Computed values

the aqueous equilibrium [TaOF2(OH)2(H2O)]⁻ ⇌ [TaOF2(OH)3]²⁻ + H⁺ was studied in ωB97M-V/SMD//B3LYP-D4 with 12 explicit outer waters plus a DLPNO-CCSD(T) correction found without them (remark: the same calculation in ωB97M-V/SMD missed its lab check; the method's mean absolute error on like measurements is 1.9 log units), where its pKa at 25 °C equals 10.2. Within ωB97M-V/SMD//B3LYP-D4 with 12 explicit outer waters, the loss of H⁺ and H2O from [Pd(C2HO4)(H2O)3]⁺ to give [Pd(C2O4)(H2O)2] in water (ligand, in any protonation state: oxalate) (remark: this method missed its lab check; the method's mean absolute error on like measurements is 1.6 log units) is found to have a pKa at 25 °C of -2.2 and a standard Gibbs energy of reaction at 25 °C of -12.6 kJ/mol. the acid dissociation [Pd(SO4)(H2O)3] ⇌ [Pd(SO4)(OH)(H2O)2]⁻ + H⁺ in water (ligand, in any protonation state: sulfate) was studied in DLPNO-CCSD(T)/CBS//B3LYP-D4 plus ωB97M-V/SMD solvation with no outer waters and a literature proton hydration energy (remark: the same calculation in ωB97M-V/SMD missed its lab check; the method's mean absolute error on like measurements is 4.4 log units), where its pKa at 25 °C equals 4.0. Within PBE0-D3(BJ)/SMD//B3LYP-D4 with no outer waters and a literature proton hydration energy, the aqueous equilibrium [Ru(C2H7NO)(H2O)4]²⁺ + H2O ⇌ [Ru(C2H7NO)(OH)(H2O)4]⁺ + H⁺ (ligand, in any protonation state: ethanolamine) (remark: the same calculation in ωB97M-V/SMD missed its lab check; the method's mean absolute error on like measurements is 4.1 log units) is found to have a pKa at 25 °C of 12.2. the ionization equilibrium [Y(C3H2O4)(H2O)5]⁺ ⇌ H⁺ + [Y(C3H2O4)(OH)(H2O)4] in aqueous media (ligand, in any protonation state: malonate) was studied in PBE0-D3(BJ)/SMD//B3LYP-D4 with no outer waters and a literature proton hydration energy (remark: the same calculation in ωB97M-V/SMD missed its lab check; the method's mean absolute error on like measurements is 4.1 log units), where its pKa at 25 °C equals 11.2. Within PBE0-D3(BJ)/SMD//B3LYP-D4 with no outer waters and a literature proton hydration energy, the aqueous equilibrium [Sc(H3SiO4)(H2O)5]²⁺ ⇌ [Sc(H3SiO4)(OH)(H2O)4]⁺ + H⁺ (ligand, in any protonation state: silicate) (remark: the same calculation in ωB97M-V/SMD missed its lab check; the method's mean absolute error on like measurements is 4.1 log units; a structure keeps a stray imaginary mode) is found to have a pKa at 25 °C of 4.5. the aqueous equilibrium [Cr(HSO4)(H2O)5]²⁺ ⇌ [Cr(SO4)(H2O)5]⁺ + H⁺ (ligand, in any protonation state: sulfate) was studied in ωB97M-V/SMD//B3LYP-D4 with no outer waters and a literature proton hydration energy (remark: this method missed its lab check; the method's mean absolute error on like measurements is 4.1 log units), where its pKa at 25 °C equals -11.1 and its standard Gibbs energy of reaction at 25 °C equals -63.6 kJ/mol. Within r²SCAN-D4/SMD//B3LYP-D4 with 12 explicit outer waters, H⁺ dissociation from aqueous [Ru(SO4)2(H2O)4]⁻ to form [Ru(SO4)2(OH)(H2O)3]²⁻ (ligand, in any protonation state: sulfate) (remark: the same calculation in ωB97M-V/SMD missed its lab check; the method's mean absolute error on like measurements is 2.6 log units) is found to have a pKa at 25 °C of 6.0. Within PBE0-D3(BJ)/SMD//B3LYP-D4 with no outer waters and a literature proton hydration energy, the ionization equilibrium [Pb(C6H5O2)(H2O)2]⁺ ⇌ H⁺ + [Pb(C6H4O2)(H2O)2] in aqueous media (ligand, in any protonation state: catecholate) (remark: the same calculation in ωB97M-V/SMD missed its lab check; the method's mean absolute error on like measurements is 4.1 log units) is found to have a pKa at 25 °C of 4.9. Within PBE0-D3(BJ)/SMD//B3LYP-D4 with no outer waters and a literature proton hydration energy, the addition of H2O to aqueous [Ca(C2H6O7P2)(H2O)5] with loss of H⁺ to form [Ca(C2H5O7P2)(H2O)6]⁻ (ligand, in any protonation state: 1-hydroxyethane-1,1-diphosphonate) (remark: the same calculation in ωB97M-V/SMD missed its lab check; the method's mean absolute error on like measurements is 4.1 log units) is found to have a pKa at 25 °C of 11.0. Within PBE0-D3(BJ)/SMD//B3LYP-D4 with 12 explicit outer waters, the reaction [Ba(C3H3O4)(H2O)8]⁺ ⇌ [Ba(C3H2O4)(H2O)6] + 2 H2O + H⁺ in aqueous solution (ligand, in any protonation state: malonate) (remark: the same calculation in ωB97M-V/SMD missed its lab check; the method's mean absolute error on like measurements is 2.2 log units) is found to have a pKa at 25 °C of 4.6. Within DLPNO-CCSD(T)/CBS//B3LYP-D4 plus ωB97M-V/SMD solvation with no outer waters and a literature proton hydration energy, the reaction [Pb(SO4)(H2O)3](aq) ⇌ [Pb(SO4)(OH)(H2O)]⁻(aq) + H2O + H⁺(aq) (ligand, in any protonation state: sulfate) (remark: the same calculation in ωB97M-V/SMD missed its lab check; the method's mean absolute error on like measurements is 4.4 log units) is found to have a pKa at 25 °C of 7.9.